First-principles data

Q: What does r2SCAN give for Se_O in monoclinic HfO2 (space group P21/c, no. 14) (O site type: 4 × Hf at mean 2.20 Å, spin polarization 1 μB at q = +5 and 0 μB at q = +4) (remark: it has rearranged away from the named sites; one charge is never the lowest (negative U); an unsure charge correction; one charge would lose its carrier to a band; the host also self-traps holes; such barriers missed their lab check, and real ones can be far lower)?
A: The classical hole trapping barrier from configuration-coordinate potential energy curves, defect charge +4 before capture is 0.52 eV.

Q: What does DD-r²SCAN give for Ir_Si in beta-Si3N4 (space group P63/m, no. 176) (spin-polarized, total moment 1 μB at charge state -4 and 0 μB at charge state -5) (remark: an unsure charge correction; such barriers missed their lab check, and real ones can be far lower)?
A: The classical activation energy for electron capture at charge -4, from the CC diagram is 0.00 eV and the Marcus barrier for electron capture in charge state -4 is 0.00 eV.

Task: estimate the r2SCAN result for H_i in wurtzite GaN (space group P63mc, no. 186) (spin-polarized, total moment 1 μB at charge state 0 and 0 μB at charge state -1) (remark: one charge is never the lowest (negative U); from an extrapolated curve; such barriers missed their lab check, and real ones can be far lower).
Answer: classical hole trapping barrier from configuration-coordinate potential energy curves, defect charge -1 before capture 0.28 eV

Task: estimate the r2SCAN result for Cr_i in diamond cubic Si (space group Fd-3m, no. 227) (spin-polarized, total moment 5 μB at charge state +1 and 4 μB at charge state 0) (remark: from an extrapolated curve; such barriers missed their lab check, and real ones can be far lower).
Answer: classical activation energy for electron capture at charge +1, from the CC diagram 0.00 eV and classical hole trapping barrier from configuration-coordinate potential energy curves, defect charge 0 before capture 1.64 eV

Task: estimate the DD-r²SCAN result for P_Al in sapphire (Al2O3) (spin-polarized, total moment 0 μB at charge state +2 and 1 μB at charge state +1) (remark: one charge is never the lowest (negative U); the carrier changes its orbital on the way; from an extrapolated curve; such barriers missed their lab check, and real ones can be far lower).
Answer: classical activation energy for electron capture at charge +2, from the CC diagram 0.04 eV

Task: estimate the r2SCAN result for interstitial N in beta-Ga2O3 (space group C2/m) (net spin 1 μB at charge 0 and 0 μB at charge -1, in a metastable form at charge 0) (remark: the carrier changes its orbital on the way; such barriers missed their lab check, and real ones can be far lower).
Answer: classical activation energy for electron capture at charge 0, from the CC diagram 0.01 eV and Marcus barrier for electron capture in charge state 0 0.00 eV

Task: estimate the HISS result for S_O in ZnGaInO4 (space group P2/m, no. 10) (ordered cation arrangement, at the O site with 1 Ga and 3 In nearest neighbours, mean distance 2.15 Å, net magnetization 0 μB in charge state +6 and 1 μB in charge state +5, metastable structure in charge state +6) (remark: it has rearranged away from the named sites; the same atoms are lower as another defect; one charge is never the lowest (negative U); an unsure charge correction; the carrier changes its orbital on the way; from an extrapolated curve; such barriers missed their lab check, and real ones can be far lower).
Answer: classical activation energy for electron capture at charge +6, from the CC diagram 0.00 eV, Marcus barrier for electron capture in charge state +6 0.01 eV and non-radiative hole-capture barrier by Marcus theory, starting from charge state +5 0.00 eV

Task: estimate the HSE06 result for the (V_Si + V_Si) complex in 4H-SiC (space group P63mc, no. 186) (hk configuration on Si sites, total magnetic moment 6 μ_B for q = -2 and 5 μ_B for q = -3, metastable configuration for q = -2 and -3) (remark: the same atoms are lower as another defect; the pair isn't bound at some charges; from an extrapolated curve; such barriers missed their lab check, and real ones can be far lower).
Answer: classical activation energy for electron capture at charge -2, from the CC diagram 0.02 eV

Task: estimate the DD-r²SCAN result for Pt_Si in α-quartz SiO2 (space group P3221, no. 154) (M_tot = 1 μ_B at q = -1, M_tot = 0 μ_B at q = -2, metastable state at q = -2) (remark: such barriers missed their lab check, and real ones can be far lower).
Answer: classical activation energy for electron capture at charge -1, from the CC diagram 1.14 eV and Marcus barrier for electron capture in charge state -1 1.17 eV